B3LYP-D4/C-PCM with no outer waters run on [Fe(C3H2O4)3]3- in aqueous media, octahedral, sextet, ligand bound by 6 carboxyl O; ligand, in any protonation state: malonate finished: shortest Fe–O(carboxyl) bond length = 2.019 Å, longest Fe–O(carboxyl) bond length = 2.030 Å